{"formula": "V_O–NH complex near the a-SiO2/a-InGaZnO4 interface (model 2)", "case": "2.3 Å from interface 1 on the amorphous InGaZnO4 side", "xc": "HISS", "remark": "one site in one model; the passivant doesn't stay bonded at the defect; the defect moves or rebonds away from this site; includes a wider rearrangement of the stack; an unsure charge correction; the same calculation in HSE06 missed its lab check", "transition level above valence band of amorphous InGaZnO4 (+6/+5) [eV]": 1.30, "transition level above valence band of amorphous InGaZnO4 (+5/+2) [eV]": 2.07, "transition level above valence band of amorphous InGaZnO4 (+5/0) [eV]": 2.05}